Computed values

Within hybrid DFT (HSE06), interstitial O near the interface of amorphous HfO2 on amorphous InGaZn4O7 (1.9 Å into the amorphous HfO2 from interface 1, bonded to 2 Hf + 1 O at charge +2, bonded to 4 Hf at charge -2) (remark: one site in one model; a metastable level; this method missed its lab check) is found to have a (-1/-2) charge transition level above the a-InGaZn₄O₇ VBM of 1.40 eV, a trap level (-1/-2) below EC of a-InGaZn₄O₇ of 1.07 eV, a (-1/-2) charge transition level above the a-HfO₂ VBM of 1.16 eV and a trap level (-1/-2) below EC of a-HfO₂ of 4.39 eV.
the splitting of surface-bound NH₂NH into surface-bound NH₂N and one hydrogen adatom on the (001) face of beta-Mo₂N terminated by molybdenum and nitrogen was studied in rev-vdW-DF2 (remark: not checked against measurements), where its reaction energy with each species adsorbed separately equals -0.12 eV.
A substitutional Cl impurity at the As site (Cl_As) in AlAs (in the q = +2 charge state) was studied in DFT (r2SCAN), where its d(Cl–Al) to the closest Al atom equals 2.65 angstrom, its chlorine–aluminum separation for the 2nd to 3rd closest neighbouring aluminum atoms equals 2.73 angstrom and its Cl–Al distance (4th nearest Al atom) equals 2.75 angstrom.
Within one-shot HSE06 on r²SCAN+rVV10 orbitals and geometries, an unsupported (101) nanosheet comprising 8 cationic layers of orthorhombic Pca21-ZrO₂ (polar axis: c, adsorbates: none) (remark: not checked against measurements) is found to have a bulk energy of the parent phase with respect to monoclinic P21/c bulk of 62.4 meV per cation.
the gas-phase dissociative ionization e⁻ + CH2OMe → HCHO + CH3⁺ + 2 e⁻ (parent molecule: methoxymethyl radical) was studied in r²SCAN-D4//ωB97X-D3(BJ) (remark: not checked against measurements), where its 0 K thermochemical threshold energy equals 10.56 eV.
Within DFT (r2SCAN), a substitutional Mg impurity at the Al site complexed with a vacant N site (Mg_Al–Va_N) in AlN (in the q = +2 charge state) (remark: such values missed their lab check) is found to have a N 1s BE(defective) − BE(pristine), initial state only, 2-atom mean for the lower-valued of 2 kinds of site at 2.4 Å from the defect centre of 0.21 eV, an initial-state N 1s core-level binding energy shift relative to the pristine crystal for an atom 2.4 Å from the defect center (higher value of 2 inequivalent site types at that distance) of 0.44 eV, a N 1s binding energy shift relative to defect-free bulk in the initial-state approximation (single atom 2.9 Å from the defect centre) of 1.09 eV, an initial-state N 1s core-level binding-energy shift relative to the perfect crystal, averaged over 2 atoms 3.3 Å from the defect center of 1.38 eV, an initial-state N 1s core-level binding-energy shift relative to the perfect crystal, averaged over 2 atoms 4.0 Å from the defect center of 1.31 eV and a N 1s binding energy shift relative to defect-free bulk in the initial-state approximation (single atom 5.2 Å from the defect centre) of 1.59 eV.
a rearranged form of bare β-Ga2O3(010), after adsorbing 0.7 HCl per nm² (1.37 nm² cell) was studied in r²SCAN+rVV10 (remark: a rebuilt layer, which a real surface needn't reach; from a provisional projection), where its back-bond strength as mean ICOHP before modification, O–Ga bonds that stay intact at surface O bonding to 1 added H equals -5.86 eV and its mean ICOHP per intact O–Ga back bond in the modified surface, surface O carrying 1 added H equals -5.38 eV.
Within ωB97M-V//ωB97X-D3(BJ), the protolytic elimination of HF from NbF₅ + H₂O₂ to form Nb(OOH)F₄ in the gas phase (remark: this method missed its lab check on activation energies) is found to have an activation enthalpy ΔH‡ at 298 K for the singlet pathway from isolated reactants of 18.4 kJ/mol.
the aqueous-phase hydrolysis of the Zr-O linkage by water in the ZrF₃-OZr(OH)₃ cluster representing ZrO₂ (3 extra explicit H2O, pure water, hydrolysis reaction) was studied in ωB97M-V/C-PCM//B3LYP-D4 (remark: this method missed its lab check; the change with temperature is unreliable; the metal has fewer neighbors than in many solids, so may react far more easily than its film; the metal may hold too few waters; ωB97M-V's barriers on metals are below measured ones; forms with a further bridge, which can be much lower, were left out), where its base-10 logarithm of the per-bond Eyring rate (s⁻¹) in neat water at 80 °C equals 5.2 and its base-10 logarithm of the per-bond Eyring rate (s⁻¹) in neat water at 160 °C equals 6.5.
the Σ9 (111)/(-1-15)[1-10] asymmetric tilt grain boundary in fcc Au was studied in RPBE (remark: the same calculation in r2SCAN missed its lab check; may depend on the cell's size), where its grain boundary energy equals 0.252 J/m².
An O vacancy holding one H (charge 0; as H on metal; the missing O was bonded to 1 In, 2 Ga and 1 Zn; nearest metals Ga at 1.7 Å, Ga at 1.9 Å, Zn at 1.9 Å, In at 2.6 Å and Ga at 3.2 Å) in amorphous In-Ga-Zn-O (In:Ga:Zn = 1:3:6) was studied in hybrid DFT (HSE06) (remark: not checked against measurements; a learned potential made the glass), where its excess energy over the mean of the next higher and next lower charge states (positive means never the ground state) equals 1.06 eV.
a 5-layer stack of WS2 in AbA CaC BcB CaC AbA stacking (stacking notation starts at the bottom, capitals mark anions) was studied in rev-vdW-DF2 (remark: not checked against measurements), where its VB edge position relative to E_vac on the upper side equals -5.429 eV and its CB edge position vs. top vacuum level equals -4.348 eV.
the gas-phase dissociative ionization e⁻ + GeMe2Br → GeMeBr + CH3⁺ + 2 e⁻ was studied in ωB97M-V//ωB97X-D3(BJ) (remark: not checked against measurements), where its 0 K thermochemical threshold energy equals 11.41 eV.
An O atom (bonded to 1 In and 3 Zn; 3.05 Å from the defect) at an O vacancy holding one H (charge +1; as H on metal; the missing O was bonded to 1 In and 3 Zn; nearest metals Zn at 1.7 Å, In at 2.2 Å, Zn at 2.4 Å, Zn at 2.5 Å and In at 3.3 Å) in amorphous In-Zn oxide (In:Zn = 1:1) was studied in LAK on r²SCAN geometries (remark: such values missed their lab check; a learned potential made the glass), where its C_Q(¹⁷O) equals -2.33 MHz.
Within r²SCAN+rVV10, an ethanethiol molecule adsorbed on the clean (110) surface of NiAl (molecularly adsorbed at 1.08 per nm²) is found to have a shortest interfacial S-Ni bond, adsorbate S to substrate Ni of 2.23 angstrom and a largest Δr(S–C) upon adsorption of 0.011 angstrom.
an O vacancy near the interface of orthorhombic Hf₀.₅Zr₀.₅O₂(100) on amorphous SiO₂ (1.8 Å into the amorphous SiO2 from interface 1, total charge 0, reaction: Si-Si + a free H atom → Si• + H-Si, or a bridge of H) was studied in LC-ωPBE (remark: one path at one site in one model; an end point may not be fully relaxed; may include a change elsewhere in the stack; the path dips below its end; not checked against measurements), where its energy of the final state relative to the neutral site alone and a free H atom equals -0.26 eV.